Computed values

When wurtzite Al0.67Sc0.33N with Y on 8.33% of the cation sites ((0001) film at 0% biaxial strain, one quasi-random Al28Sc16Y4N48 cell) is calculated with DFT (PBEsol) (remark: not checked against measurements), the v_L along c at constant D is 7.99 km/s. When a Zn atom (bonded to 4 O at 1.91 to 2.42 Å) in amorphous oxide with a metal composition of In:Ga:Zn = 1:3:2 (defect-free, quenched sample 5) is calculated with r2SCAN with semicore states (remark: such values missed their lab check; a learned potential made the glass), the QCC C_Q for Zn-67 is 39.5 MHz. We ran HSE06-D3(BJ)//r2SCAN+rVV10 on the reaction O-Hf(NEtMe)3* → O-Hf(NEtMe)(NMeCHMe)* + HNEtMe (hydrogen transfer between ligands; following O-H* + Hf(NEtMe)4 → O-Hf(NEtMe)3* + HNEtMe; the grafted Hf is bonded to one O and one OH of the surface) on α-cristobalite SiO2(101) with single silanols (one OH per surface Si) at 4.9 per nm² (1.63 nm² cell) (remark: not checked against measurements) and found that its E_rxn to the isolated products, best site sampled is 2.28 eV. We ran LDA on r2SCAN+rVV10 geometries on a free-standing α-Al2O3(11-20) slab (corundum, R-3c) with 6 cation layers (indexed on a 4.8 × 4.8 × 13.0 Å cell, with 2 H2O taken up on each face per 36 Å² cell) (remark: not checked against measurements) and found that its energy relative to bulk corundum (α phase, R-3c) and isolated H2O at 0 K is 46.4 meV per cation. We ran DFT (LDA) on Ba-doped polar orthorhombic Hf0.5Zr0.5O2 (Pca2₁) with Ba on 9.38% of cation sites and charge-compensating vacancies on 4.69% of O sites (stress-free, one quasi-random Zr15Hf14Ba3O61 cell, single domain, axis 1 the long one and 3 along the polarization as counted from fluorite) (remark: not checked against measurements; a more distorted form of the stress-free polar phase is lower) and found that its elastic stiffness constant C11 is 327 GPa, its elastic stiffness constant C22 is 290 GPa, its elastic stiffness constant C33 is 316 GPa, its elastic stiffness constant C23 is 102 GPa, its elastic stiffness constant C13 is 139 GPa and its elastic stiffness constant C12 is 156 GPa. When Pt cluster with 5 atoms on Ir(111) (lowest heaped or upright form) is calculated with r2SCAN+rVV10, the shortest intracluster Pt–Pt distance is 2.61 angstrom, the nearest-neighbour distance to surface Ir is 2.57 angstrom, the Bader charge transfer from the cluster to the support (positive when the cluster loses electrons) is -0.42 e, the cluster-projected net spin moment, Hirshfeld scheme is 0.0 μ_B and the cluster adhesion energy referenced to the unrelaxed gas-phase cluster in its supported shape (positive means bound) is 12.77 eV. We ran hybrid DFT (HSE06) on a native N interstitial in GaN (charge +2, spin 1/2, about C1 symmetry, nucleus: Ga with 4 N at 1.91 to 1.96 Å, 4.64 Å from the atom with the most spin) and found that its ⁶⁹Ga quadrupole coupling constant is -12.2 MHz, its quadrupolar asymmetry parameter η_Q is 0.78, its local spin population from Voronoi analysis is 0.002 electrons, its site-projected net spin of s character (PAW sphere) is 0.001 electrons and its p-orbital spin population in the atom's PAW sphere is 0.002 electrons. When a single gas-phase pair of neutral Cr and Os atoms (lowest electronic state found, head-on collision, by centre-of-mass energy) is calculated with scalar-relativistic r2SCAN (remark: not checked against measurements; lacks spin-orbit coupling, which matters here), the minimum interatomic separation R_min in a collision at 1 eV is 1.616 angstrom, the minimum interatomic separation R_min in a collision at 3 eV is 1.547 angstrom, the minimum interatomic separation R_min in a collision at 10 eV is 1.421 angstrom, the minimum interatomic separation R_min in a collision at 30 eV is 1.259 angstrom and the minimum interatomic separation R_min in a collision at 100 eV is 1.047 angstrom. When the indium impurity atom on the (0001) facet of Ru (P63/mmc) (unreconstructed, with the A step (close-packed, with a square microfacet), on the vicinal (01-19) surface with terraces 10.5 Å wide on average, between A and B steps in turn, one In per 8.1 Å of step, with In as an adatom on the terrace, in an fcc hollow) is calculated with DFT (PBEsol) (remark: not checked against measurements; on a coarse k-mesh), the site energy referenced to the most favourable on-terrace adatom site is 0.06 eV. When a substitutional nitrogen impurity (N_O) in an amorphous oxide of In and Zn in the atomic ratio 2:1 is calculated with DFT (r2SCAN) (remark: a learned potential made the glass; not checked against measurements, and a related check on crystals missed), the standard deviation of the (+1/-1) charge transition level over sites is 0.24 eV and the site-to-site standard deviation of the charge transition level ε(+1/-1) relative to the VBM is 0.23 eV. When a Ga atom (bonded to 4 O; 3.64 Å from the defect) at interstitial H (charge +1; as a hydroxyl; nearest metals Zn at 2.5 Å, Zn at 2.5 Å, Zn at 2.5 Å, Zn at 2.9 Å and Ga at 2.9 Å) in Ga-Zn-O in the amorphous phase (Ga:Zn at. ratio 1:2) is calculated with HSE06 on r2SCAN geometries (remark: such values missed their lab check; a learned potential made the glass), the ⁷¹Ga NMR quadrupolar coupling parameter C_Q is 17.3 MHz. We ran r2SCAN-D4/SMD//B3LYP-D4 with 12 explicit outer waters on the complex formation equilibrium [Ru(H2O)6]³⁺ + C5H7NO4²⁻ ⇄ [Ru(C5H8NO4)(OH)(H2O)3]⁺ + 2 H2O in aqueous medium (ligand, in any protonation state: L-glutamate) (remark: the same calculation in ωB97M-V/SMD missed its lab check; the method's mean absolute error on like measurements is 1.9 log units) and found that its decadic logarithm of the complexation constant at 25 °C is 20.2. We ran B2GP-PLYP-D3(BJ)//ωB97X-D3(BJ) on the gas-phase dissociation BCl2(StBu) → BCl2 + StBu (remark: not checked against measurements) and found that its bond dissociation energy at 0 K is 4.37 eV. When a Zn atom (bonded to 4 O; 2.67 Å from the defect) at interstitial H (charge -1; as a hydroxyl; nearest metals Ga at 2.4 Å, Zn at 2.4 Å, Zn at 2.7 Å, Zn at 3.1 Å and Zn at 3.2 Å) in Ga-Zn-O in the amorphous phase (Ga:Zn at. ratio 1:1) is calculated with DFT (r2SCAN) (remark: not checked against measurements; a learned potential made the glass; metals trap two of the electrons, and in HSE06 such forms are almost never as stable as charge +1; includes a lasting rearrangement of the glass; without the cell's charged background, about 0.2 eV higher per unit of positive charge; with the core hole its sign may differ), the initial-state Zn 1s binding energy relative to the average for zinc in the defect-free film is 0.22 eV and the initial-state Zn 1s core-level binding energy shift relative to the same atom in the defect-free structure is -0.07 eV. We ran HSE06 (partly with r2SCAN force constants) + T-matrix and Boltzmann transport on a N dopant on an O site in MgO (charge +1, 2 unpaired electrons, no free-carrier scattering) (remark: the same calculation in r2SCAN missed its lab check on dopants that give free carriers; the defect's scattering is probably a little low; leaves out scattering by the defect's spin or reorientation) and found that its defect concentration for a 10% reduction in lattice thermal conductivity at 300 K is 3.2e+19 per cm³ and its defect concentration for a 50% reduction in lattice thermal conductivity at 300 K is 4.1e+20 per cm³. We ran ωB97M-V/SMD//B3LYP-D4 on the aqueous cleavage of the Si-O bond of Si(OH)-O at a corner of the prism Si6O9, on the edge between its two triangles, whose other corners bear H (a cluster model of SiO2) by H3PO4 (3 further explicit waters, etchant at 1 mol/L, associative path) (remark: this method missed its lab check; the change with temperature is unreliable) and found that its ΔG‡(80 °C, largest rise from reactants or any earlier minimum) is 99.0 kJ/mol, its base-10 logarithm of the per-bond Eyring rate in s⁻¹ at 80 °C and an etchant concentration of 1 mol L⁻¹ is -1.8, its ΔG‡(160 °C, largest rise from reactants or any earlier minimum) is 116.8 kJ/mol and its base-10 logarithm of the per-bond Eyring rate in s⁻¹ at 160 °C and an etchant concentration of 1 mol L⁻¹ is -1.1. When hydrolysis of the Ga–P bond in the GaP cluster model Ga(OH)2(H2O)-PH2 by H2O in aqueous solution (no further explicit waters, etchant at 1 mol/L, hydrolysis) is calculated with r2SCAN-D4/SMD//B3LYP-D4 (remark: this method missed its lab check; includes the metal's uptake of water; the metal may hold too few waters), the reactant-complex free energy at 25 °C, referenced to the free reactants is -2.0 kJ/mol, the Gibbs energy of the first transition state relative to the separated reactants (2 H transfers, 25 °C) is 62.3 kJ/mol, the ΔG(intermediate) vs. separated reactants (bond intact, no new ligand on the metal except H2O, 25 °C) is 9.8 kJ/mol and the relative free energy of the product complex (PC) at 25 °C, with the sum of the isolated reactants set to zero is 4.6 kJ/mol. We ran DD-PBE0 on HSE06 geometries on Al on Si's site next to interstitial O in 4H-SiC (P63mc) (4H polytype, charge 0, spin 1/2, on the quasi-cubic site of Si, about Cs symmetry) and found that its integrated spin density summed over all Al sites is 0.02 electrons, its integrated spin density summed over all C sites is 0.83 electrons, its integrated spin density summed over all O sites is 0.08 electrons and its integrated spin density summed over all Si sites is 0.07 electrons. We ran DFT (r2SCAN) on Al interstitial in a-MgSiO3 (charge 0, mean over cells' lowest sites) (remark: this method missed its lab check; a learned potential made the glass; charge or spin leaves the guest in some cells) and found that its distance from Al to its nearest neighbor is 1.77 angstrom. When the gas-phase dissociation GaMe2F⁺ → GaMe2 + F⁺ is calculated with ωB97M-V//ωB97X-D3(BJ) (remark: not checked against measurements), the energy change on dissociation at 0 K is 13.65 eV. We ran harmonic transition-state theory on optB88-vdW//rev-vdW-DF2 on Ta(NH3)Cl3* isomerization to Ta(HCl)(NH2)Cl2* on ε-TaN(10-11) (N termination) (remark: the same calculation in rev-vdW-DF2 missed its lab check on barriers) and found that its log10 of the forward rate constant in s⁻¹ at 200 °C is -9.7, its log10 of the forward rate constant in s⁻¹ at 300 °C is -5.9, its log10 of the forward rate constant in s⁻¹ at 400 °C is -3.2 and its log10 k_r (s⁻¹) for the reverse reaction at 300 °C is 5.4. When the reaction Ru(tmm)(CO)3 → RuC7H6O3* (in which its C bonds to the surface's O; Ru(tmm)(CO)3 = tricarbonyl(trimethylenemethane)ruthenium) on hydroxylated m-ZrO2(-111) surface (4.5 bridging OH/nm²) (1.33 nm² cell, gas at 10 Pa) is calculated with transition-state theory on HSE06-D3(BJ)//r2SCAN+rVV10 (remark: r2SCAN+rVV10 missed its lab check on sticking probabilities; the product can fall back, so it assumes a further step that takes 1 s; with estimated vibrations), the log10 of net reaction events per site per second at 150 °C, disregarding competing reactions is -4.4, the log10 of net reaction events per site per second at 250 °C, disregarding competing reactions is -6.3, the log10 of net reaction events per site per second at 350 °C, disregarding competing reactions is -7.6 and the log10 of net reaction events per site per second at 450 °C, disregarding competing reactions is -8.4. We ran LDA on r2SCAN+rVV10 geometries on an antipolar Pbca HfO2 (010) slab in vacuum (4 cation layers) (indexed on a 10.0 × 5.2 × 5.0 Å cell, bare) (remark: not checked against measurements) and found that its E(parent bulk) − E(monoclinic P21/c bulk) is 28.9 meV per cation. We ran rev-vdW-DF2 on AlH3I adsorbed on Al-terminated θ-CuAl2(001) and found that its closest Al(ads)–Cu(surf) contact is 2.50 angstrom, its nearest-neighbour distance from adsorbate Al to surface Al is 2.74 angstrom, its closest H(ads)–Al(surf) contact is 1.75 angstrom, its closest I(ads)–Al(surf) contact is 2.98 angstrom, its r_max(Al–H), adsorbate-internal bonds is 1.78 angstrom and its d_Al–I of the adsorbed species is 2.67 angstrom.